Relaxed structures from a DFT study of the reaction SiH2I2* → SiHI2* + H* on Ru/Si-terminated CsCl-type RuSi(110) precovered with 7.2 Cl per nm²

They can include metastable forms and reference structures, such as a clean host or a free molecule. Learned potentials proposed many of the starting structures, and made any amorphous part.

A slab (Cl7Ru32Si32), relaxed in rev-vdW-DF2 with the first 32 atoms held:
71
Lattice="10.1525 0 0 -3.3842 9.5719 0 0 0 22.5" pbc="T T F"
Ru 0.846 1.196 6
Si 3.384 1.196 6
Ru 5.922 1.196 6
Si 8.46 1.196 6
Si 0 3.59 6
Ru 2.538 3.59 6
Si 5.076 3.59 6
Ru 7.614 3.59 6
Ru -0.846 5.982 6
Si 1.692 5.982 6
Ru 4.23 5.982 6
Si 6.768 5.982 6
Si -1.692 8.375 6
Ru 0.846 8.375 6
Si 3.384 8.375 6
Ru 5.922 8.375 6
Si 0 0 8.072
Ru 2.538 0 8.072
Si 5.076 0 8.072
Ru 7.614 0 8.072
Ru -0.846 2.393 8.072
Si 1.692 2.393 8.072
Ru 4.23 2.393 8.072
Si 6.768 2.393 8.072
Si -1.692 4.786 8.072
Ru 0.846 4.786 8.072
Si 3.384 4.786 8.072
Ru 5.922 4.786 8.072
Ru -2.538 7.179 8.072
Si 0 7.179 8.072
Ru 2.538 7.179 8.072
Si 5.076 7.179 8.072
Ru 5.88 8.38 10.041
Ru 0.88 1.214 10.053
Ru 5.973 1.201 10.095
Ru 2.572 3.571 10.076
Ru 7.634 3.609 10.067
Ru -0.851 6.01 10.1
Si 1.678 5.969 10.138
Ru 4.235 5.971 10.098
Ru 0.861 8.394 10.065
Si 3.424 1.204 10.181
Si 8.485 1.163 10.212
Si -0.017 3.546 10.161
Si 5.125 3.587 10.19
Si 6.765 6.026 10.18
Si -1.722 8.42 10.196
Si 3.373 8.366 10.223
Ru 2.557 0.072 12.117
Ru 9.28 2.322 12.142
Ru 4.261 2.465 12.141
Ru 0.819 4.751 12.08
Ru 6.029 4.826 12.122
Ru 2.424 7.098 12.118
Ru 7.551 7.316 12.107
Si 1.654 2.372 12.19
Si 3.376 4.734 12.165
Si 8.472 4.724 12.174
Si -0.082 7.145 12.267
Ru 4.177 9.515 12.257
Si 6.765 2.352 12.403
Si 5.069 7.206 12.389
Si 1.659 9.472 12.408
Si 0.028 0.023 12.834
Cl 2.236 5.478 14.181
Cl 5.436 6.128 14.331
Cl -1.237 6.779 14.262
Cl 0.494 9.513 14.326
Cl 5.65 2.658 14.351
Cl 3.907 9.296 14.599
Cl 0.317 0.4 14.892
